DFT results

| formula | space group | system | theory | remark | result |
|---|---|---|---|---|---|
| Rb2CuBr3Cl | Amm2 | - | LDA+SOC | not the ground state | largest spin moment on one atom 0.332 μB; largest orbital moment on one atom, in size 0.010 μB |
| CuSiO3 (copper metasilicate) | Pmma | +1% biaxial strain in the (001) plane, other dimensions held | r2SCAN-L | not the ground state | largest spin moment on one atom 0.668 μB |